We ran PBE0-D3(BJ) on r2SCAN+rVV10 geometries on one NH3 molecule in H₁₂Si₁₀₈ model of a-Si:H with 10% H (at one cell's bottleneck, in a ring of 16 Si atoms, centred 0.81 Å from the nearest atom of the undisturbed glass, closest contact H to H 1.64 Å) (remark: not checked against measurements; a learned potential made the glass; for the intact gas, which may also react with the glass) and found that its E_a for permeation (highest transition state on the easiest route through the glass vs. the free gas) is 0.93 eV and its migration barrier from the lowest-energy site to the highest saddle point on the most favorable path through the glass is 2.39 eV.
We ran PBE0-D3(BJ) on r2SCAN+rVV10 geometries on one HCl molecule in glassy GeSe₂ (at one supercell's bottleneck, with a closest H–Se contact of 2.04 Å and its centre 2.19 Å from the nearest atom of the empty host) (remark: not checked against measurements; a learned potential made the glass) and found that its E_a for permeation (highest transition state on the easiest route through the glass vs. the free gas) is 0.22 eV and its migration barrier from the lowest-energy site to the highest saddle point on the most favorable path through the glass is 0.71 eV.
We ran PBE0-D3(BJ) on r2SCAN+rVV10 geometries on one Ar atom in glassy Y₂O₃ (remark: not checked against measurements; a learned potential made the glass; in some cells a lower path may be missing, or the gas only turns or shifts at the saddle, or the barrier is only a lower bound for its path, or one of the path's saddles is unconfirmed, so the barrier may be too low, or what the saddle joins is unconfirmed, or the top is approximate, as no saddle converged) and found that its median E_a for permeation (highest transition state on the easiest route through the glass vs. the free gas, n = 5 cells) is 3.80 eV and its median E_a for diffusion (highest transition state on the easiest route through the glass vs. the most stable site, n = 5 cells) is 2.86 eV.
When one H2O molecule in glassy ZrSiO₄ is calculated with r2SCAN on r2SCAN+rVV10 geometries (remark: not checked against measurements; a learned potential made the glass; for the intact gas, which may also react with the glass; in some cells one of the path's saddles is unconfirmed, so the barrier may be too low, or a lower path may be missing), the median E_a for permeation (highest transition state on the easiest route through the glass vs. the free gas, n = 5 cells) is 0.74 eV and the median E_a for diffusion (highest transition state on the easiest route through the glass vs. the most stable site, n = 5 cells) is 1.64 eV.